Crystal  Space group  Theory  Result
BiIn3Te2  I4/mmm  r2SCAN meta-GGA  Drude plasma energy 5.7 eV; vF,rms 1.05 ×10⁶ m/s; logarithmic average phonon frequency ω_log 8.0 meV; α²F(ω)/ω-weighted RMS phonon energy 9.2 meV; electron-phonon coupling constant λ times mean square phonon energy 52 meV²; median phonon energy weighted by α²F(ω)/ω 9.2 meV
trigonal CrTlTe2  P-3m1  DFT (PBEsol)  Drude plasma frequency for carriers of each spin separately 1.3 eV; single-spin density of states at the Fermi energy 0.13 per eV per atom; electron–phonon coupling constant λ for each spin channel 0.39; spin-resolved λtr (either spin channel) 0.41